{"compound": "Ge₂SiSe₃", "space_group": "#11", "method": "r2SCAN+rVV10", "net spin moment [μB/atom]": 0.0}